First-principles data

V_O in a stack of (010) m-HfO2 between (001) TiN electrodes, 2.2 Å from the electrode's outer plane at interface 2, at a site bonded to 4 Hf + 1 Ti, 9.4×10¹³ per cm² by PBEsol (remark: one site in one model; not checked against measurements) → defect formation energy, EF set by the metal electrode, μ from the total energy of the O2 molecule 5.73 eV, ΔE_scav for this O taking an inner N site of the electrode, with the N displaced towards or into the interface, negative if favorable 5.68 eV, E_scav(O), this site → pre-existing V_N in the electrode (negative = exothermic) 1.48 eV, interface segregation energy of O from this site, nearer interface (negative if favourable) 0.04 eV
Si2N2O (#36), point defect Fe_Si, charge 0, spin 2, about C1 symmetry, nucleus: Si with 1 O at 1.62 Å and 3 N at 1.72 to 1.73 Å, 3.14 Å from the atom with the most spin by r2SCAN on HSE06 geometries → ∫(ρ↑ − ρ↓) dV over the atom's Voronoi cell 0.010 electrons
Lu-doped wurtzite AlN with Lu on 8.33% of cation sites, (0001) film at 0% biaxial strain, one quasi-random Al44Lu4N48 cell by r2SCAN (remark: the same calculation in r2SCAN+rVV10 missed its lab check) → thickness-mode electromechanical coupling coefficient kt² 8.6 %
wurtzite AlN with Mg on 4.17% of the cation sites and O on 4.17% of the anion sites, stress-free, one quasi-random Al46Mg2N46O2 cell, single domain by r2SCAN+rVV10 (remark: not checked against measurements) → e33 1.56 C/m², e31 -0.61 C/m², e15 -0.32 C/m², effective piezoelectric stress coefficient e31,f of a clamped film -1.07 C/m²
In-Ga-Zn oxide (amorphous, 2:1:1 metal atomic ratio), O atom (bonded to 1 In, 1 Ga and 1 Zn; 3.36 Å from the defect) at an O vacancy (charge 0; the missing O was bonded to 1 Ga and 2 Zn; nearest metals Ga at 1.6 Å, Zn at 1.6 Å, Zn at 2.8 Å, Zn at 3.0 Å and Zn at 3.3 Å) by r2SCAN (remark: not checked against measurements; a learned potential made the glass; with the core hole its sign may differ) → O 1s BE shift (initial state only) vs. mean O BE of the defect-free film -0.30 eV, initial-state O 1s core-level binding energy shift relative to the same atom in the defect-free structure -0.04 eV
gas-phase reaction Be(NEtMe)2 → Be(NHMe)(NEtMe) + C2H4 by r2SCAN-D4//PBE0-D3(BJ) (remark: not checked against measurements) → enthalpy of activation, ΔH‡, at T = 298 K for one step 284.8 kJ/mol
MoHF2 + H⁺ dissociation channel of the isolated, rearranged MoH2F2⁺ ion by ωB97M-V//ωB97X-D3(BJ) (remark: not checked against measurements) → D(0 K) 7.15 eV
cesium–hafnium neutral-atom pair in isolation, lowest electronic state found, head-on collision, by centre-of-mass energy by scalar-relativistic LDA (remark: not checked against measurements) → apsis of the collision at 300 eV 1.004 angstrom, apsis of the collision at 1000 eV 0.747 angstrom, apsis of the collision at 3000 eV 0.552 angstrom
low-cristobalite SiO2 (101) facet terminated by single silanols at 4.9/nm², C atom (in C12H31MoN4; bonded to 3 H and C; C-C 1.53 Å; one of 3 alike) of the adsorbed product of the step O-H* + Mo(NtBu)2(NMe2)2 → O-Mo(NtBu)(NHtBu)(NMe2)2*, coverage 0.61 per nm² by r2SCAN ΔSCF on r2SCAN+rVV10 geometries (remark: its lab check passed, but had no case like this; the product may have lower forms) → C 1s XPS peak position on a binding-energy scale zeroed at the adsorbate-free surface's vacuum level and calibrated with one measured line 289.99 eV
the gas-phase dissociative ionization e⁻ + HfCl2I → HfCl2⁺ + I + 2 e⁻ by B2GP-PLYP-D3(BJ)//ωB97X-D3(BJ) (remark: not checked against measurements) → thermochemical threshold at 0 K 11.25 eV
LuPt2Si2 (#139), r2SCAN structure by r2SCAN → Fermi velocity averaged over the Fermi surface 6.17 ×10⁵ m/s
rutile TiO2 supercell (16 formula units) containing 1 oxygen vacancy and 1 Zn substituting for Ti, lowest arrangement found, stress-free, space group Cm, the ideal rutile cell's axes a ≤ b, single domain at 0 K and fixed strain by r2SCAN+rVV10 with PBEsol's Born charges and ε∞ (remark: this method missed its lab check; the cell is polar, so this may be a frozen ferroelectric's response; undoped rutile TiO2 comes out much too soft) → minimum eigenvalue of the total (electronic + ionic) dielectric tensor 117, second-largest eigenvalue of the total (electronic + ionic) dielectric tensor 253, static dielectric constant κ along the highest-permittivity principal axis 392
otherwise hydrogen-covered silicon (110) surface, reaction GeH3Cl(g) → GeH3* + Cl* (dissociative adsorption) at two bonded surface atoms (bare Si and bare Si), 1.25 nm² cell by transition-state theory on HSE06-D3(BJ)//r2SCAN+rVV10 with a CCSD(T) cluster correction (remark: r2SCAN+rVV10 missed its lab check on barriers) → log10 of the reaction rate per free site in s⁻¹ from the gas at 1 Torr and 400 °C 3.7, log10 of the reaction rate per free site in s⁻¹ from the gas at 1 Torr and 600 °C 3.3, log10 of the reaction rate per free site in s⁻¹ from the gas at 1 Torr and 800 °C 3.0, log10 of the reaction rate per free site in s⁻¹ from the gas at 1 Torr and 1000 °C 2.9, log10 k_ads→TS (k in s⁻¹) at 400 °C 11.1, log10 k_ads→TS (k in s⁻¹) at 600 °C 11.4
vacant O site in amorphous In–Ga–Zn oxide (In:Ga:Zn = 4:1:1), 174-atom sample no. 1 by DD-PBE0 (remark: a learned potential made the glass; not checked against measurements; the highest saddle's energy is only estimated) → long-range diffusion barrier relative to the most stable site, q = +2 1.43 eV
the gas-phase dissociation AlHFCl → AlHF + Cl by B2GP-PLYP-D3(BJ)//ωB97X-D3(BJ) (remark: not checked against measurements) → ΔE_diss(0 K) 5.03 eV
O-site Cl in amorphous In-Ga mixed oxide ([In]:[Ga] = 1:2), at an O site originally bonded to Ga at 1.83 Å, In at 2.06 Å, In at 2.15 Å by HSE06 (relaxed in HSE06) (remark: a learned potential made the glass; not checked against measurements; one site in one model) → transition level ε(1+/1−) measured down from the CBM -0.31 eV